Simulation summary

Crystal & Space group & Theory & Electronic DOS in a window of about ±0.2 eV centered on the Fermi energy [states/eV per atom] & G$_{VRH}$ [GPa] & E$_{Hill}$ [GPa] & Stiffness matrix element C11 [GPa] & Stiffness matrix element C12 [GPa] & Stiffness matrix element C13 [GPa] \\
\hline
BaRh$_{3}$Cd$_{2}$ & P6/mmm & PBEsol & 1.226 & 47.19 & 123.9 & 154.0 & 80.29 & 75.87 \\